Compound & Space group & System & Functional & Remark & Overall reaction energy per atom removed [eV] \\
\hline
HfF$_{4}$($\bar{1}$11) surface & - & reaction Hf* + 4 F* + 2 H2(g) → Hf vacancy + HfH2F2(g) + 2 HF(g) at a top Hf atom (originally bonded to 6 F), surface area of 1.78 nm² per cell & rev-vdW-DF2//r²SCAN+rVV10 & r2SCAN+rVV10 missed its lab check on which materials etch & 6.73 \\
InF$_{3}$ bulk & R-3c & etch reaction InF3(s) + 2 CH3CN(g) → InF3(CH3CN)2(g) & ωB97M-V//r²SCAN+rVV10 & only r2SCAN+rVV10 has a lab check's verdict & 1.73 \\
Ni(111) + adatom & - & reaction Ni* + 2 HCl(g) + CO(g) → NiCl2(CO)(g) + H2(g) at the added Ni atom (originally bonded to 3 Ni), surface area of 1.30 nm² per cell & RPBE//r²SCAN+rVV10 & not checked against measurements; another spin state is close in energy & -0.72 \\
β-PbF$_{2}$(111) slab & - & reaction Pb* + 2 F* + 2 HI(g) → Pb vacancy + PbI2(g) + 2 HF(g) at a top Pb atom (originally bonded to 7 F), surface area of 1.35 nm² per cell & rev-vdW-DF2//r²SCAN+rVV10 & r2SCAN+rVV10 missed its lab check on which materials etch; may include a rearrangement of the surface; the vacancy's form may be peculiar to r2SCAN+rVV10 & 2.01 \\
MgF$_{2}$(110) surface & - & reaction Mg* + 2 F* + 2 NMe3(g) → Mg vacancy + MgF2(NMe3)2(g) at a top Mg atom (originally bonded to 5 F), surface area of 1.58 nm² per cell & RPBE//r²SCAN+rVV10 & not checked against measurements & 2.72 \\
bare α-Fe2O3(01-12) & - & reaction Fe* + 3 HCOOH(g) → Fe vacancy holding 3 H + Fe(HCOO)3(g) at a top Fe atom (originally bonded to 5 O), 1.35 nm² cell & r²SCAN+rVV10 & this method missed its lab check on which materials etch; the last uptake includes an O atom's return to its site & -0.77 \\
fluorinated m-ZrO$_{2}$($\bar{1}$11) with 18.0 F/nm² & - & reaction Zr* + 4 F* + 2 H2(g) → Zr vacancy + ZrH2F2(g) + 2 HF(g) at a top Zr atom (originally bonded to 6 F; already out on the surface, 6.4 Å from its lattice site), after surface restructuring, in a cell of 1.33 nm² & rev-vdW-DF2//r²SCAN+rVV10 & r2SCAN+rVV10 missed its lab check on which materials etch; the surface has many rebuilt forms, and lower ones may exist; the surface is metastable, as it has a lower form & 6.56 \\
CuCl2(001) & - & reaction Cu* + 2 Cl* + 2 H2O(g) → Cu vacancy + Cu(OH)2(g) + 2 HCl(g) at a top Cu atom (originally bonded to 4 Cl), 1.67 nm² cell & r²SCAN+rVV10 & this method missed its lab check on which materials etch; a lower magnetic state may exist; a structure isn't fully relaxed & 5.12 \\
LaF$_{3}$(0001) surface & - & reaction La* + 3 F* + 2 Htfac(g) → La vacancy + LaF(tfac)2(g) + 2 HF(g) (tfac = trifluoroacetylacetonate) at a top La atom (originally bonded to 9 F), surface area of 1.33 nm² per cell & RPBE//r²SCAN+rVV10 & r2SCAN+rVV10 missed its lab check on which materials etch & 2.75 \\
bulk CrF3 & R-3c & etch reaction CrF3(s) + 3 CH4(g) → Cr(CH3)3(g) + 3 HF(g) & HSE06-D3(BJ)//r²SCAN+rVV10 & only r2SCAN+rVV10 has a lab check's verdict & 8.16 \\
bulk CaF2 & Fm-3m & etch reaction CaF2(s) + 2 CO(g) → CaF2(CO)2(g) & HSE06-D3(BJ)//r²SCAN+rVV10 & only r2SCAN+rVV10 has a lab check's verdict & 3.89 \\
fluorinated rutile SnO$_{2}$(110) surface with F coverage of 9.3 nm⁻² & - & reaction Sn* + 4 F* + 4 iPrOH(g) → Sn vacancy + Sn(OiPr)4(g) + 4 HF(g) at a top Sn atom (originally bonded to 5 O and 1 F), surface area of 1.29 nm² per cell & rev-vdW-DF2//r²SCAN+rVV10 & r2SCAN+rVV10 missed its lab check on which materials etch; sensitive to the slab's thickness & 5.57 \\
amorphous ZrF4 & - & reaction Zr* + 4 F* + 2 HI(g) → Zr vacancy + ZrF2I2(g) + 2 HF(g) at a top Zr atom (originally bonded to 6 F), 1.39 nm² cell & RPBE//r²SCAN+rVV10 & r2SCAN+rVV10 missed its lab check on which materials etch; one site of one small amorphous model & 2.05 \\
ScF3(100) at its fivefold site & - & reaction Sc* + 3 F* + H2O(g) → Sc vacancy + ScF2(OH)(g) + HF(g) at a top Sc atom (originally bonded to 5 F), 1.62 nm² cell & HSE06-D3(BJ)//r²SCAN+rVV10 & r2SCAN+rVV10 missed its lab check on which materials etch; includes a rearrangement of the surface; the vacancy's form may be peculiar to r2SCAN+rVV10 & 6.40 \\
In$_{2}$O$_{3}$(111) (bixbyite, Ia-3, fluorinated surface, 3.4 F/nm²) & - & reaction In* + 3 F* + 2 CH3COOH(g) → In vacancy + InF(CH3COO)2(g) + 2 HF(g) at a top In atom (originally bonded to 3 O and 3 F), surface area of 1.78 nm² per cell & RPBE//r²SCAN+rVV10 & r2SCAN+rVV10 missed its lab check on which materials etch & 3.12 \\
PdCl$_{2}$ bulk & Pnnm & etch reaction PdCl2(s) + 2 Hacac(g) → Pd(acac)2(g) + 2 HCl(g) & HSE06-D3(BJ)//r²SCAN+rVV10 & only r2SCAN+rVV10 has a lab check's verdict & 1.85 \\
CuCl(110) & - & reaction Cu* + Cl* + CH3CN(g) → Cu vacancy + CuCl(CH3CN)(g) at a top Cu atom (originally bonded to 3 Cl), 1.60 nm² cell & RPBE//r²SCAN+rVV10 & not checked against measurements; the whole slab distorted, so it may not be the real surface & -0.15 \\
AgCl(100) surface & - & reaction Ag* + Cl* + CH3OH(g) → Ag vacancy + Ag(OCH3)(g) + HCl(g) at a top Ag atom (originally bonded to 4 Cl), surface area of 1.81 nm² per cell & rev-vdW-DF2//r²SCAN+rVV10 & r2SCAN+rVV10 missed its lab check on which materials etch; the whole slab distorted, so it may not be the real surface & 3.76 \\
five-coordinate site of GaF$_{3}$(01$\bar{1}$2) & - & reaction Ga* + 3 F* + N2H4(g) → Ga vacancy + GaF3(N2H4)(g) at a top Ga atom (originally bonded to 5 F), surface area of 2.01 nm² per cell & HSE06-D3(BJ)//r²SCAN+rVV10 & not checked against measurements & 2.55 \\
MnCl$_{2}$(10$\bar{1}$4) surface & - & reaction Mn* + 2 Cl* + 2 H(Me2amd)(g) → Mn vacancy + Mn(Me2amd)2(g) + 2 HCl(g) (Me2amd = N,N'-dimethylacetamidinate) at a top Mn atom (originally bonded to 5 Cl), surface area of 1.58 nm² per cell & RPBE//r²SCAN+rVV10 & r2SCAN+rVV10 missed its lab check on which materials etch & 2.38 \\
LaCl$_{3}$(10$\bar{1}$0) surface & - & reaction La* + 3 Cl* + CH3OH(g) → La vacancy + LaCl2(OCH3)(g) + HCl(g) at a top La atom (originally bonded to 8 Cl), surface area of 1.96 nm² per cell & HSE06-D3(BJ)//r²SCAN+rVV10 & r2SCAN+rVV10 missed its lab check on which materials etch & 5.56 \\
CdF$_{2}$ bulk & Fm-3m & etch reaction CdF2(s) + H(Me2amd)(g) → CdF(Me2amd)(g) + HF(g) (Me2amd = N,N'-dimethylacetamidinate) & ωB97M-V//r²SCAN+rVV10 & only r2SCAN+rVV10 has a lab check's verdict & 3.05 \\
YF3(010) with one added YF3 unit & - & reaction Y* + 3 F* + 3 SiCl4(g) → YCl3(g) + 3 SiFCl3(g) at the added Y atom (originally bonded to 6 F), 1.66 nm² cell & rev-vdW-DF2//r²SCAN+rVV10 & r2SCAN+rVV10 missed its lab check on which materials etch & 1.86 \\
pristine rutile TiO$_{2}$(110) & - & reaction Ti* + 4 Htfac(g) → Ti vacancy holding 4 H + Ti(tfac)4(g) (tfac = trifluoroacetylacetonate) at a top Ti atom (originally bonded to 5 O), surface area of 1.15 nm² per cell & r²SCAN+rVV10 & this method missed its lab check on which materials etch; sensitive to the slab's thickness & -1.51 \\
SnF4(001) & - & reaction Sn* + 4 F* + 4 CH3OH(g) → Sn vacancy + Sn(OCH3)4(g) + 4 HF(g) at a top Sn atom (originally bonded to 6 F), 1.65 nm² cell & RPBE//r²SCAN+rVV10 & r2SCAN+rVV10 missed its lab check on which materials etch & 2.93 \\
(11$\bar{2}$0)-oriented α-AlF$_{3}$ & - & reaction Al* + 3 F* + 2 HCOOH(g) → Al vacancy + AlF(HCOO)2(g) + 2 HF(g) at a top Al atom (originally bonded to 5 F), surface area of 1.39 nm² per cell & RPBE//r²SCAN+rVV10 & r2SCAN+rVV10 missed its lab check on which materials etch & 2.34 \\
ZnF$_{2}$(101) surface & - & reaction Zn* + 2 F* + 2 SiCl4(g) → Zn vacancy + ZnCl2(g) + 2 SiFCl3(g) at a top Zn atom (originally bonded to 5 F), surface area of 1.32 nm² per cell & HSE06-D3(BJ)//r²SCAN+rVV10 & r2SCAN+rVV10 missed its lab check on which materials etch & 1.17 \\
CoCl$_{2}$ bulk & R-3m & etch reaction CoCl2(s) + H2O(g) → CoCl(OH)(g) + HCl(g) & HSE06-D3(BJ)//r²SCAN+rVV10 & only r2SCAN+rVV10 has a lab check's verdict & 3.23 \\
NiF$_{2}$ bulk & P42/mnm & etch reaction NiF2(s) + HI(g) → NiFI(g) + HF(g) & HSE06-D3(BJ)//r²SCAN+rVV10 & only r2SCAN+rVV10 has a lab check's verdict & 2.45 \\
CoO bulk & Fm-3m & etch reaction CoO(s) + 2 HCl(g) + PMe3(g) → CoCl2(PMe3)(g) + H2O(g) & r²SCAN+rVV10 & another spin state is close in energy & -0.80 \\
W(110) + adatom & - & reaction W* + 4 CO(g) → W(CO)4(g) at the added W atom (originally bonded to 4 W), surface area of 1.77 nm² per cell & RPBE//r²SCAN+rVV10 & not checked against measurements & -1.77 \\